DFT results

amorphous SiO2 surface with 4.1 OH groups per square nanometer, reaction O-H* + O-Zr(OH)3* → (O)2Zr(OH)2* + H2O (condensation; following O-H* + ZrCl4 → O-ZrCl3* + HCl and then O-ZrCl3* + H2O → O-ZrCl2(OH)* + HCl and then O-ZrCl2(OH)* + H2O → O-ZrCl(OH)2* + HCl and then O-ZrCl(OH)2* + H2O → O-Zr(OH)3* + HCl; the grafted Zr is bonded to one O and one OH of the surface), cell area 1.45 nm² by r2SCAN+rVV10 (remark: one patch of a glass that a learned potential made) -> computed initial band gap E_g of the thin slab with its surface states 5.73 eV, computed thin-slab E_g at the TS including surface states 5.86 eV